Calculated properties

Q: What does r²SCAN molecular dynamics give for a recoiling O atom in MgO (Fm-3m) (bonded to 6 Mg, 184-atom cell at 0 K, kicked about 3° off [211], 33° from pointing at a bonded neighbour, on a line that passes 1.1 Å from the Mg atom 1.8 Å ahead) (remark: not checked against measurements)?
A: The total formation energy of the relaxed defects left by a recoil of 74 eV is 10.05 eV.

Task: estimate the r²SCAN result for the O primary knock-on atom (PKA) in disilicon dinitride oxide (sinoite structure, axes c < b < a, bonded to 2 Si, 200-atom cell at 0 K, kicked along [-0.25 0.08 -1], 75° from pointing at a bonded neighbour, on a line that passes 0.5 Å from the Si atom 4.8 Å ahead, one trajectory after a recoil of 10.9 eV) (remark: not checked against measurements).
Answer: stored energy of the relaxed damage 7.25 eV

Q: What does r²SCAN give for the C primary knock-on atom (PKA) in carborundum (No. 216) (bonded to 4 Si, 184-atom cell at 0 K, kicked along [0.17 -1 0.01], 48° from pointing at a bonded neighbour, on a line that passes 0.7 Å from the C atom 4.3 Å ahead, one trajectory after a recoil of 20.6 eV) (remark: not checked against measurements)?
A: The stored energy of the relaxed damage is 11.51 eV.

Task: estimate the r²SCAN molecular dynamics result for the Ge primary knock-on atom (PKA) in germanium (No. 227) (bonded to 4 Ge, 144-atom cell at 0 K, kicked along [0.69 1 -0.38], 54° from pointing at a bonded neighbour, on a line that passes 1.3 Å from the Ge atom 4.5 Å ahead) (remark: not checked against measurements).
Answer: total formation energy of the relaxed defects left by a recoil of 29.7 eV 6.25 eV

Task: estimate the RPBE on r²SCAN geometries result for the O primary knock-on atom (PKA) in aluminium oxide (corundum structure, bonded to 4 Al, 190-atom cell at 0 K, kicked along [-0.57 1 -0.43 -0.25], 48° from pointing at a bonded neighbour, on a line that passes 1.1 Å from the O atom 4.5 Å ahead, one trajectory after a recoil of 32.6 eV) (remark: not checked against measurements).
Answer: stored energy of the relaxed damage 11.08 eV

Q: What does r²SCAN molecular dynamics give for the N primary knock-on atom (PKA) in trisilicon tetranitride (β-Si3N4 structure, off the threefold axes, bonded to 3 Si, 182-atom cell at 0 K, kicked about 3° off the line of one of its bonds, away from that neighbour, 54° from pointing at a bonded neighbour, 93° from the c axis, on a line that passes 0.2 Å from the N atom 4.2 Å ahead) (remark: not checked against measurements)?
A: The total formation energy of the relaxed defects left by a recoil of 20.6 eV is 10.34 eV.

Task: estimate the r²SCAN result for a recoiling Al atom in AlN (P63mc) (wurtzite structure, bonded to 4 N, 192-atom cell at 0 K, kicked along [-0.51 0.89 -0.38 -1], 42° from pointing at a bonded neighbour, on a line that passes 0.5 Å from the N atom 4.3 Å ahead, one trajectory after a recoil of 51.4 eV) (remark: not checked against measurements).
Answer: stored energy of the relaxed damage 11.64 eV